compound  system  theory  remark  change in transition-state energy from the clean surface, with both energies relative to the gas [eV]
reaction Si2H6* → 2 SiH3* on Ni/Si-terminated NiSi(111) precovered with 1.9 (Cp) per nm²  in-plane cell area 1.54 nm²  RPBE//rev-vdW-DF2  only an estimate, as no saddle converged; it binds differently on the clean surface; the clean surface's cell may differ in width  -0.12
cleavage of Si2Cl6* into SiCl2SiCl3* + Cl* on a NbSi2(10-12) slab terminated by Si and pre-covered by 3.9 CH3O per nm²  in-plane cell area 1.53 nm²  RPBE//rev-vdW-DF2  the layer rearranges into a higher form than its reference, and a lower one may exist; it binds differently on the clean surface  0.41
reaction MoO2(acac)2* + H* → MoO2(acac)* + Hacac* on Mo(321) precovered with 7.8 H per nm²  1.67 nm² cell, Hacac: acetylacetone (enol), acac: acetylacetonate  r²SCAN+rVV10//rev-vdW-DF2  the same calculation in rev-vdW-DF2 missed its lab check on clean surfaces' barriers; the barrier may be far too high, as the path may not begin at the reactant's lowest pose; the clean surface was searched harder than the layer; DFT didn't follow the whole path; the clean surface's cell may differ in width; the clean surface's value is doubtful; it binds differently on the clean surface  0.54
reaction WOCl4* + H* → WOCl3* + HCl* on Si-terminated tetragonal WSi2(112) precovered with 7.2 H per nm²  in-plane cell area 1.24 nm²  RPBE//rev-vdW-DF2  the barrier may be too high, as the path starts above the reactants' lowest state; the layer rearranges into a higher form than its reference, and a lower one may exist; the clean surface's value is doubtful; the barrier may be too low, as DFT didn't follow the whole path; the clean surface was searched harder than the layer; DFT didn't follow the whole path; further bonds break past the saddle  1.33
the reaction Si2H6* → SiH3SiH2* + H* on Ru/Si-terminated CsCl-type RuSi(110) precovered with 14.4 Si per nm²  0.97 nm² cell  rev-vdW-DF2  this method missed its lab check on clean surfaces' barriers; it binds differently on the clean surface  2.62
elementary step *SiH2Cl2 → *SiH2Cl + *Cl on Si-terminated C54-TiSi2(111) in the presence of 1.7 preadsorbed C6H6 per nm²  in-plane cell area 1.82 nm²  RPBE//rev-vdW-DF2  the saddle has no imaginary mode on a rigid slab; the clean surface's value is doubtful; the clean surface's cell may differ in width  0.02
the reaction RuCl2(CO)3* + Si* → RuCl(CO)3* + SiCl* on Ru(0001) precovered with 12.6 Si per nm²  1.59 nm² cell  RPBE//rev-vdW-DF2  the layer has a lower arrangement that the search missed; the barrier may be far too high, as the path may not begin at the reactant's lowest pose; the search may have missed a lower arrangement of the layer; the clean surface's cell may differ in width; the clean surface's value is doubtful  1.73
the reaction AlCl3* → AlCl2* + Cl* on Al-terminated Al3Ti(110) precovered with 8.6 Br per nm²  1.4 nm² cell  RPBE//rev-vdW-DF2  the layer has a lower arrangement that the search missed; the surface itself rearranges; the layer rearranges into a higher form than its reference, and a lower one may exist; may include a further rebuilding of the surface; only an estimate, as no saddle converged; it binds differently on the clean surface  2.39
reaction Rh(MeCp)(chd)* → Rh(cyclo[C(CH2)CHCHCHCH])(chd)* + H* on Rh(211) precovered with 7.9 NH per nm²  1.78 nm² cell, chd: 1,3-cyclohexadiene  r²SCAN+rVV10//rev-vdW-DF2  the same calculation in rev-vdW-DF2 missed its lab check on clean surfaces' barriers; the slab's lower magnetic state isn't used; it binds differently on the clean surface  3.48
reaction AlH3(N(CH3)3)* → AlH3* + N(CH3)3* on Al-terminated θ-CuAl2(001) precovered with 1.1 iPr-amd per nm²  1.83 nm² cell, iPr-amd: N,N'-diisopropylacetamidinate  RPBE//rev-vdW-DF2  the clean surface's cell may differ in width  0.81
the reaction ScCp2Cl* → ScCp2* + Cl* on Al/Sc-terminated Al3Sc(111) precovered with 3.4 CH3CH(CH2)CH3 per nm²  2.03 nm² cell  optB88-vdW//rev-vdW-DF2  the same calculation in rev-vdW-DF2 missed its lab check on clean surfaces' barriers; the barrier may be too high, as the path starts above the reactants' lowest state; it binds differently on the clean surface  1.93
the reaction SiH3CH3* → CH3* + SiH3* on Si-terminated tetragonal MoSi2(112) precovered with 16.9 F per nm²  1.24 nm² cell  RPBE//rev-vdW-DF2  the layer has a lower arrangement that the search missed; the surface itself rearranges; the layer rearranges into a higher form than its reference, and a lower one may exist; may include a further rebuilding of the surface; the clean surface was searched harder than the layer; it binds differently on the clean surface  2.94
reaction Co(CH3CH(CH2)NC(CH3)NCH(CH3)CH3)* → Co* + CH3CH(CH2)NC(CH3)NCH(CH3)CH3* on Co/Si-terminated CoSi(100) precovered with 15.4 Si per nm²  in-plane cell area 1.56 nm²  RPBE//rev-vdW-DF2  the surface itself rearranges; the layer is metastable; it binds differently on the clean surface; the clean surface's cell may differ in width  -1.21
surface reaction IrH(CO)4_ads → Ir(CO)4_ads + H_ads on Ir(111) with 5.8 × 10¹⁴ cm⁻² of preadsorbed CO  in-plane cell area 1.03 nm²  r²SCAN+rVV10//rev-vdW-DF2  the same calculation in rev-vdW-DF2 missed its lab check on clean surfaces' barriers; the layer rearranges into a higher form than its reference, and a lower one may exist; only an estimate, as no saddle converged; the clean surface's value is doubtful  1.00
Rh(CH2CHCH2)(CO)* → Rh(CH2CHCH2)* + CO* over RhSi(011) in the MnP structure type (b < a < c), Si-terminated, carrying 15.2 Si/nm²  in-plane cell area 1.58 nm²  RPBE//rev-vdW-DF2  the surface itself rearranges; the clean surface's value is doubtful  -0.74
SiH2Cl2* → SiHCl2* + H* step on IrSi(011) with Si termination, axes b < a < c, and 5.1 F per nm² preadsorbed  in-plane cell area 1.57 nm²  optB88-vdW//rev-vdW-DF2  the same calculation in rev-vdW-DF2 missed its lab check on clean surfaces' barriers; the clean surface's value is doubtful  -0.16
elementary step SiH2Cl2* → SiH2Cl* + Cl* on the Si termination of TaSi2(10-12) at 6.5 nm⁻² I precoverage  in-plane cell area 1.53 nm²  RPBE//rev-vdW-DF2  the layer rearranges into a higher form than its reference, and a lower one may exist; the search may have missed a lower arrangement of the layer; it binds differently on the clean surface  2.90
reaction Co(CO)3(NO)* → Co(CO)2(NO)* + CO* on Al/Co-terminated CoAl(110) precovered with 2.2 CH3CH(CH2)CH3 per nm²  in-plane cell area 0.91 nm²  RPBE//rev-vdW-DF2  the saddle is mainly another motion than the bond's breaking; the clean surface's value is doubtful; it binds differently on the clean surface; the top lies below the separated reactants or products  0.32
H2O* → OH* + H* step on PtSi(011) with Si termination, axes b < a < c, and 7.6 O per nm² preadsorbed  in-plane cell area 1.58 nm²  RPBE//rev-vdW-DF2  the layer has a lower arrangement that the search missed; the surface itself rearranges; counts from the reactant's rearranged layer; may include a further rebuilding of the surface  0.08
the reaction Ru(Me-amd)2(CO)2* → Ru(CH3NC(CH3)NCH2)(Me-amd)(CO)2* + H* on Al-terminated RuAl(100) precovered with 22.3 Ru per nm²  1.61 nm² cell, Me-amd: N,N'-dimethylacetamidinate  r²SCAN+rVV10//rev-vdW-DF2  the same calculation in rev-vdW-DF2 missed its lab check on clean surfaces' barriers; may include the slab's own magnetism; the search may have missed a lower arrangement of the layer; it binds differently on the clean surface  -5.82
cleavage of AlCl3* into AlCl2* and Cl* on the (110) face of Al/Ni-terminated NiAl predosed with 3.0 Me-amd per square nanometre  1.64 nm² cell, Me-amd: N,N'-dimethylacetamidinate  RPBE//rev-vdW-DF2  the clean surface's cell may differ in width  2.54
reaction Co(Me-amd)2* → Co(CH3NC(CH2)NCH3)(Me-amd)* + H* on Si-terminated CoSi2(111) precovered with 8.1 H per nm²  1.49 nm² cell, Me-amd: N,N'-dimethylacetamidinate  rev-vdW-DF2  this method missed its lab check on clean surfaces' barriers; the layer has a lower arrangement that the search missed; the clean surface was searched harder than the layer  0.55
MoOCl4* → MoOCl3* + Cl* elementary reaction on Si-terminated Mo3Si ((110) facet) with an Cl precoverage of 7.4 per nm²  in-plane cell area 1.35 nm²  r²SCAN+rVV10//rev-vdW-DF2  the same calculation in rev-vdW-DF2 missed its lab check on clean surfaces' barriers; the layer rearranges into a higher form than its reference, and a lower one may exist; only an estimate, as no saddle converged; it binds differently on the clean surface  3.60
the reaction TiI4* → TiI3* + I* on Al-terminated γ-TiAl(110) precovered with 17.5 Al per nm²  1.37 nm² cell  r²SCAN+rVV10//rev-vdW-DF2  the same calculation in rev-vdW-DF2 missed its lab check on clean surfaces' barriers; the energy of spin polarization is rev-vdW-DF2's; the slab's lower magnetic state isn't used; it binds differently on the clean surface; DFT didn't follow the whole path; the clean surface's value is doubtful  -1.37